Computed values

compound; space group; case; method; remark; result
amorphous InGaZnO_x (In/Ga/Zn molar ratio 5/1/3); -; "In atom (with a share of the trapped electrons; neighbours O at 2.12, 2.21, 2.22, 2.23 and 2.23 Å; nearest metal Zn at 2.91 Å; 2.06 Å from the defect) at an O vacancy (charge 0; the missing O was bonded to 2 In and 1 Zn; nearest metals In at 1.4 Å, In at 2.1 Å, Zn at 2.2 Å, In at 3.2 Å and Zn at 3.3 Å)"; r2SCAN meta-GGA; a learned potential made the glass; gain of s electrons in the atom's sphere (relative to the same atom without the defect) 0.05
F-covered amorphous Al₂O₃ (7.2 F atoms/nm²); -; ligand transfer F* + SnCl4 → Cl* + SnFCl3, which hands Cl to a top Al atom (originally bonded to 2 O and 2 F), 1.11 nm² supercell; HSE06-D3(BJ)//r2SCAN+rVV10; "not checked against measurements; one patch of a glass that a learned potential made; the surface is metastable, as it has a lower form"; "adsorption energy before reaction (negative if bound) -0.78 eV; reaction energy (from the separated reactants to the separated products) 0.56 eV; reaction energy (from the separated reactants to the adsorbed products, before desorption) -0.61 eV; desorption energy of the gaseous product 1.17 eV"
reaction Ru(dmbd)(CO)3(g) + 6 Al(C2H5)3(g) → RuAl6(s) + dmbd(g) + 9 C2H4(g) + 9 C2H6(g) + 3 CO(g); -; dmbd: 2,3-dimethylbutadiene; rev-vdW-DF2; this method missed its lab check, putting depositions too far uphill; "electronic reaction energy 1.81 eV; reaction free energy with each gas at 1 bar (200 °C) -7.80 eV; reaction free energy with each gas at 1 bar (300 °C) -9.67 eV; reaction free energy with each gas at 1 bar (400 °C) -11.48 eV"
freestanding (001)-oriented monoclinic ZrO₂ (P21/c) thin film with a thickness of 6 cation layers; -; 2 HF adsorbed on each surface per 27 Å² cell; one-shot HSE06 on r2SCAN+rVV10 orbitals and geometries; "not checked against measurements; sensitive to the arrangement of H; the k-mesh can miss a band edge"; "ionisation energy (mean of both faces) 8.18 eV; electron affinity (mean of both faces) 2.72 eV; calculated band gap (counting any surface states) 5.5 eV"
amorphous InGaZnO_x (In/Ga/Zn molar ratio 1/3/6); -; "Zn atom (neighbours O at 1.90, 1.93 and 2.08 Å; H at 1.68 Å; nearest metal Ga at 3.05 Å; 1.68 Å from the defect) at an O vacancy holding one H (charge -1; as H on metal; the missing O was bonded to 2 Ga and 2 Zn; nearest metals Ga at 1.3 Å, Zn at 1.8 Å, Zn at 2.0 Å, Zn at 3.1 Å and Ga at 3.6 Å)"; LAK on r2SCAN geometries; "such values missed their lab check; a learned potential made the glass; metals trap two of the electrons, and in HSE06 such forms are almost never as stable as charge +1; includes a lasting rearrangement of the glass"; "quadrupole coupling C_Q of ⁶⁷Zn -17.4 MHz; field-gradient asymmetry η 0.48"
gaseous ZnMe(NEt2); -; name: (diethylamido)(methyl)zinc; ωB97M-V without VV10//ωB97X-D3(BJ); -; dipole moment 0.12 D
the reaction CH3NCH* → CH2NCH* + H* on Si-terminated NiSi2(111); -; -; harmonic transition-state theory on rev-vdW-DF2; "this method missed its lab check on barriers; the surface itself rearranges"; log10 of the backward rate constant in s⁻¹ (300 °C, per site at unit coverages) 6.9
LuRhGe; Pnma; after r2SCAN structural relaxation, unit cell with b < a < c; HSE06 hybrid DFT; -; "product ρλ of resistivity and mean free path (constant mean free path, along a) 35.1 ×10⁻¹⁶ Ω m²; product ρλ of resistivity and mean free path (constant mean free path, along b) 20.4 ×10⁻¹⁶ Ω m²; product ρλ of resistivity and mean free path (constant mean free path, along c) 29.9 ×10⁻¹⁶ Ω m²; product ρλ of resistivity and mean free path (constant mean free path, from the conductivity's mean over directions) 27.1 ×10⁻¹⁶ Ω m²"